| Crystal | System | Theory | Remark | O 1s binding energy shift without final-state effects, relative to the O average in the defect-free film [eV] | ΔEB(O 1s, initial state) with respect to the same site in the defect-free cell [eV] |
|---|---|---|---|---|---|
| amorphous form of InGaZnO₄ | O atom (bonded to 1 In, 1 Ga and 2 Zn; 2.68 Å from the defect) at interstitial H (charge +1; as a hydroxyl; nearest metals Zn at 2.3 Å, In at 2.5 Å, Zn at 2.6 Å, Ga at 2.6 Å and Zn at 2.8 Å) | r²SCAN | not checked against measurements; a learned potential made the glass; without the cell's charged background, about 0.2 eV higher per unit of positive charge; with the core hole its sign may differ | 0.38 | 0.01 |